DFT results

## Ba₂Pd₂Au [Immm]
DFT (r2SCAN) results
C44: 14.9 GPa
C55: 10.7 GPa
C66: 27.8 GPa

## BaAu₃Si₂ [C2/m]
DFT (r2SCAN) results
imaginary part of the dielectric constant due to interband transitions at 3 eV: 12
imaginary part of the dielectric constant due to interband transitions at 5 eV: 6.2

## Ba₂NiTeO₆ [Fm3̄m]
r2SCAN+U results
electron effective mass m*: 0.31 mₑ

## Cs₂LiGdAt₆ [Fm3̄m]
hybrid DFT (HSE06) results
computed E_g: 3.3 eV

## Li₃AmBr₆ [C2]
r2SCAN+rVV10 results
mean Bader basin volume V_Bader of Li: 3.9 Å³
mean Bader basin volume V_Bader of Am: 20.5 Å³
mean Bader basin volume V_Bader of Br: 38.2 Å³

## Co₄NiIr₃ [C2/m]
DFT (r2SCAN) results
shear modulus G: 101 GPa
elastic modulus: 265 GPa
Poisson's ratio: 0.31
volumetric mass density: 14.5 g cm⁻³
bulk modulus of elasticity: 237 GPa
elastic anisotropy index Aᵁ: 1.4

## NiSnF₆ [C2/m]
r2SCAN+U shifted to the HSE06 gap results
n_∞: 1.47
clamped-ion dielectric permittivity ε(∞): 2.16
optical constant n at 589 nm: 1.48
birefringence Δn at long wavelengths: 0.001
birefringence value (Δn) at λ = 589 nm: 0.002
Abbe value: 64

## C₁₂H₈Br₂FeN₄ [Pnnm]
r2SCAN+rVV10 results
number of electrons in occupied 1s states per H atom: 0.6
occupied H 1s band centre relative to the VBM: -7.31 eV
number of electrons in occupied 4p states per Br atom: 5.6
occupied Br 4p band centre relative to the VBM: -3.05 eV

## Li₃NpS₄ [P2/c]
hybrid DFT (HSE06) results
computed lowest direct bandgap: 1.20 eV

## ScVNi₂Sn₂ [Pmn2₁]
DFT (r2SCAN) results
C44: 65.9 GPa
C55: 62.4 GPa
C66: 73.7 GPa

## AlS (aluminum monosulfide) [Pnnm]
r2SCAN shifted to the HSE06 gap results
n (E ∥ a, λ = 589 nm): 2.42
n_b(589 nm): 2.44
index of refraction along c at a wavelength of 589 nm: 2.45

## RuSbTe [Pmn21]
DFT (r2SCAN) results
electronic DOS at the Fermi energy: 0.47 per eV per atom